Task: estimate the AM05 result for germanium ditelluride (space group P-3m1, trigonal).
Answer: calculated band gap 0.0 eV
Experiment gives GeTe2 (phase not stated) an optical gap of 0.81 eV (film, annealed at 120 °C, partly crystallised, Tauc plot).

Task: estimate the GGA-PBEsol result for SrBePH (space group P3m1, trigonal).
Answer: calculated band gap 1.2 eV

Task: estimate the r2SCAN+D3(BJ)+SOC result for Zn6Te5S (space group Cm, monoclinic) (biaxial ε_∥ = +2%, (001) plane).
Answer: calculated band gap 0.7 eV

Q: What does HSEsol give for Ti3Sn (space group Pm-3m, cubic) (uniaxial strain ∥ [111]: -0.5%)?
A: The calculated band gap is 0.0 eV.

Q: What does PBEsol+D3(BJ) give for InGaTeS2 (space group Cmc21)?
A: The calculated band gap is 1.0 eV.

Q: What does r²SCAN give for La4As (space group Pm-3m)?
A: The calculated band gap is 0.0 eV.

Q: What does HSEsol give for InAl3N2P2 (space group Cm) (remark: doubtful)?
A: The calculated band gap is 0.3 eV.

Task: estimate the r²SCAN result for AlB2N2P (space group I-4m2, tetragonal) (uniaxial strain ∥ [001]: +3%).
Answer: calculated band gap 1.5 eV

Task: estimate the HSE06 result for Y2RuSi (space group P4/mmm, tetragonal) (same cell size and shape as Y2RuAl).
Answer: calculated band gap 0.0 eV

Task: estimate the r2SCANh result for MgAgAsO4 (space group Cmcm, orthorhombic).
Answer: calculated band gap 2.5 eV

Q: What does PBEsol+SOC give for C11b Ti2Pd (uniaxial strain ∥ [100]: -0.75%)?
A: The calculated band gap is 0.0 eV.

Q: What does TASK give for ε-iron monosilicide (biaxial ε_∥ = +1%, (001) plane)?
A: The calculated band gap is 0.3 eV.
Measurements on unstrained FeSi (B20, P213) find a band gap of 0.06 eV (approximate value).